Crystal; System; Functional; Remark; O 1s BE shift (initial state only) vs. mean O BE of the defect-free film [eV]; Defect-induced initial-state shift in the O 1s binding energy of the same atom [eV]
InGaZnO4 in a low-density amorphous state at 4.75 g/cm³; "O atom (bonded to 2 In and 1 Zn; 3.76 Å from the defect) at an O vacancy (charge +2; the missing O was bonded to 1 In, 1 Ga and 1 Zn; nearest metals Zn at 1.7 Å, In at 2.3 Å, Ga at 2.3 Å, Ga at 3.3 Å and Zn at 3.5 Å)"; DFT (r2SCAN); "not checked against measurements; a learned potential made the glass; without the cell's charged background, about 0.2 eV higher per unit of positive charge; with the core hole its sign may differ"; 0.25; 0.16